Computed values

AgNa$_{3}$O (Pm-3m, No. 221), (001) plane strained biaxially by -0.8% by MACE-MPA-0 (machine-learned potential) (remark: without LO-TO splitting) => highest optical phonon frequency at Γ 297 cm^-1
diindium pentatelluride (In$_{2}$Te$_{5}$) (I4/m, No. 87) by rev-vdW-DF2 => calculated energy band gap 0.8 eV
Y2SSe2 (P-6m2), -1% biaxial strain in the (0001) plane by GW (G₀W₀@PBE) => calculated smallest direct gap 2.879 eV
Li4OI2, sheet, +2.25% biaxial strain in its plane by DFT-PBEsol => calculated energy band gap 4.3 eV